Simulation summary

| compound | symmetry | case | functional | remark | result |
|---|---|---|---|---|---|
| Al3PtTi2 | #166 | - | TM | - | DOS near E_F (about ±0.2 eV) 0.891 states/eV per atom |
| AlNiMoW | #216 | - | RPA@r2SCAN | - | formation energy per atom 0.02 eV/atom |
| AuZnGe | F-43m | - | vdW-DF3-opt1 | - | cell volume per atom 18.7 Å3/atom |
| CsCl-type iron monosilicide | - | (110) biaxial strain, ε = -1% | HSE12s | - | min. optical phonon freq. at Γ (imag. as negative) 314.4 cm-1 |
| MoWTaAs3 | #146 | - | DFT-PBEsol | - | DOS near E_F (about ±0.2 eV) 0.575 states/eV per atom; G_VRH 113.0 GPa; Young's modulus (Voigt–Reuss–Hill average) 285.4 GPa; second-order elastic constant C11 281.4 GPa; second-order elastic constant C12 117.3 GPa; second-order elastic constant C13 166.8 GPa |
| ordered Zn0.5Cd0.5S0.5Se0.5 | #8 | under 1.5 GPa | DFT-r2SCAN | without LO-TO splitting | highest Γ-point phonon frequency 307 cm-1 |
| Ga2ZnS2Te2 | #1 | - | DFT-PBEsol | - | formation energy per atom -0.52 eV/atom |
| AlGa2NAs2 | #156 | - | DFT-PBEsol | - | min. optical phonon freq. at Γ (imag. as negative) 55.95 cm-1 |
| Ti2TaW5 | C2/m | +1.5% biaxial strain in the (001) plane | EAM (force field) | - | strain energy 8.962 meV/atom; direction-averaged in-plane stress σ_ip (positive for tension) 5.664 GPa |
| ordered LiSn0.5Ge0.5SeS | #8 | - | mBJ | - | computed band gap 2.21 eV |
| aluminium monotelluride (AlTe) | #166 | (0001) biaxial strain, ε = +0.75% | PBEsol+D3 | - | strain energy 0.712 meV/atom; direction-averaged in-plane stress σ_ip (positive for tension) 0.598 GPa |
| Ag2CdI4 | I-42m | +2.4% biaxial strain in the (100) plane, other dimensions held | DFT-HSE06 | without LO-TO splitting | highest Γ-point phonon frequency 134 cm-1 |